Relaxed structures from a DFT study of an adlayer of iPr-dad on Si-terminated CoSi2(111)

They can include metastable forms and reference structures, such as a clean host or a free molecule. Learned potentials proposed many of the starting structures, and made any amorphous part.

A slab (48 Co and 96 Si atoms), relaxed in rev-vdW-DF2 with the first 72 atoms held:
144
Lattice="13.1029 0 0 -6.5515 11.3475 0 0 0 32.5" pbc="T T F"
Si 4.368 0 6
Si 10.919 0 6
Si 1.092 1.891 6
Si 7.643 1.891 6
Si -2.184 3.783 6
Si 4.368 3.783 6
Si 1.092 5.674 6
Si 7.643 5.674 6
Si -2.184 7.565 6
Si 4.368 7.565 6
Si -5.46 9.456 6
Si 1.092 9.456 6
Co 2.184 0 6.772
Co 8.735 0 6.772
Co -1.092 1.891 6.772
Co 5.46 1.891 6.772
Co 2.184 3.783 6.772
Co 8.735 3.783 6.772
Co -1.092 5.674 6.772
Co 5.459 5.674 6.772
Co -4.368 7.565 6.772
Co 2.184 7.565 6.772
Co -1.092 9.456 6.772
Co 5.459 9.456 6.772
Si 0 0 7.544
Si 6.551 0 7.544
Si 3.276 1.891 7.544
Si 9.827 1.891 7.544
Si 0 3.783 7.544
Si 6.551 3.783 7.544
Si -3.276 5.674 7.544
Si 3.276 5.674 7.544
Si 0 7.565 7.544
Si 6.551 7.565 7.544
Si -3.276 9.456 7.544
Si 3.276 9.456 7.544
Si 2.184 0 9.088
Si 8.735 0 9.088
Si -1.092 1.891 9.088
Si 5.46 1.891 9.088
Si 2.184 3.783 9.088
Si 8.735 3.783 9.088
Si -1.092 5.674 9.088
Si 5.459 5.674 9.088
Si -4.368 7.565 9.088
Si 2.184 7.565 9.088
Si -1.092 9.456 9.088
Si 5.459 9.456 9.088
Co 0 0 9.861
Co 6.551 0 9.861
Co 3.276 1.891 9.861
Co 9.827 1.891 9.861
Co 0 3.783 9.861
Co 6.551 3.783 9.861
Co -3.276 5.674 9.861
Co 3.276 5.674 9.861
Co 0 7.565 9.861
Co 6.551 7.565 9.861
Co -3.276 9.456 9.861
Co 3.276 9.456 9.861
Si 4.368 0 10.633
Si 10.919 0 10.633
Si 1.092 1.891 10.633
Si 7.643 1.891 10.633
Si -2.184 3.783 10.633
Si 4.368 3.783 10.633
Si 1.092 5.674 10.633
Si 7.643 5.674 10.633
Si -2.184 7.565 10.633
Si 4.368 7.565 10.633
Si -5.46 9.456 10.633
Si 1.092 9.456 10.633
Si 3.273 1.887 12.186
Si 9.824 1.887 12.186
Si -0.003 3.778 12.186
Si 6.549 3.778 12.186
Si 3.273 5.669 12.186
Si 9.825 5.669 12.186
Si -0.003 7.56 12.186
Si 6.549 7.56 12.186
Si -3.278 9.452 12.186
Si 3.273 9.452 12.186
Si -0.003 11.343 12.186
Si 6.549 11.343 12.186
Co 1.089 1.887 12.938
Co 7.641 1.887 12.938
Co 4.365 3.778 12.938
Co 10.917 3.778 12.938
Co 1.089 5.669 12.938
Co 7.641 5.669 12.938
Co -2.187 7.561 12.938
Co 4.365 7.56 12.938
Co 1.089 9.452 12.938
Co 7.641 9.452 12.938
Co -2.186 11.343 12.938
Co 4.365 11.343 12.938
Si 5.457 1.888 13.722
Si 12.009 1.887 13.722
Si 2.181 3.779 13.722
Si 8.733 3.779 13.722
Si -1.094 5.67 13.722
Si 5.457 5.67 13.722
Si 2.181 7.561 13.722
Si 8.733 7.561 13.722
Si -1.094 9.453 13.722
Si 5.457 9.452 13.722
Si -4.37 11.344 13.722
Si 2.181 11.344 13.722
Si 4.367 -0.001 15.255
Si 10.918 -0.001 15.255
Si 1.091 1.89 15.255
Si 7.643 1.89 15.255
Si -2.184 3.781 15.255
Si 4.367 3.782 15.255
Si 1.091 5.673 15.255
Si 7.642 5.673 15.255
Si -2.184 7.564 15.255
Si 4.367 7.564 15.255
Si 1.091 9.456 15.255
Si 7.642 9.455 15.255
Co 5.458 1.889 16.023
Co 12.009 1.889 16.023
Co 2.182 3.78 16.023
Co 8.734 3.78 16.023
Co -1.093 5.671 16.022
Co 5.457 5.671 16.023
Co 2.182 7.563 16.022
Co 8.734 7.562 16.023
Co -1.094 9.454 16.023
Co 5.458 9.453 16.022
Co -4.37 11.345 16.023
Co 2.182 11.345 16.023
Si 3.273 1.888 16.709
Si 9.825 1.888 16.709
Si -0.002 3.779 16.709
Si 6.55 3.779 16.709
Si 3.273 5.671 16.709
Si 9.826 5.67 16.709
Si -0.002 7.562 16.709
Si 6.549 7.562 16.709
Si -3.278 9.453 16.709
Si 3.273 9.453 16.709
Si -0.002 11.344 16.709
Si 6.549 11.344 16.709
